Task: estimate the HSE06 result for Ir on Al's site in alpha-Al2O3 (space group R-3c) (charge -3, spin 1/2, about C1 symmetry, nucleus: Al with 6 O at 1.84 to 1.97 Å, 4.44 Å from the atom with the most spin) (remark: this charge is never the stable one; the isotropic part lacks core polarization).
Answer: smallest-magnitude principal component of A(²⁷Al) 21.2 MHz, aluminum-27 A-tensor principal value ranked second by magnitude 21.3 MHz and principal ²⁷Al hyperfine coupling of largest magnitude 25.7 MHz

Q: What does HSE06 give for a pair made of a substitutional aluminum impurity at the lanthanum site and a substitutional yttrium impurity at the lanthanum site in A-type La2O3 (charge -1, spin 1/2, about Cs symmetry, nucleus: Al with 4 O at 1.78 to 1.82 Å, 1 Y at 3.19 Å and 2 La at 3.24 Å, part of the defect, 3.19 Å from the atom with the most spin) (remark: the isotropic part lacks core polarization)?
A: The smallest-magnitude principal component of A(²⁷Al) is 16.3 MHz, the aluminum-27 A-tensor principal value ranked second by magnitude is 16.5 MHz and the principal ²⁷Al hyperfine coupling of largest magnitude is 17.7 MHz.

Q: What does HSE06 give for a substitutional chromium impurity at the aluminum site in wurtzite AlN (charge -2, spin 5/2, about C3v symmetry, nucleus: Al with 4 N at 1.82 to 1.92 Å, 3.0 Å from the atom with the most spin, mean of 3 alike) (remark: the isotropic part lacks core polarization)?
A: The smallest-magnitude principal component of A(²⁷Al) is 0.89 MHz, the aluminum-27 A-tensor principal value ranked second by magnitude is 1.46 MHz and the principal ²⁷Al hyperfine coupling of largest magnitude is 2.80 MHz.